Ti3Ni2Zn3 (P-62m) / optPBE-vdW / electronic density of states near the Fermi level (within about 0.2 eV) 0.905 states/eV per atom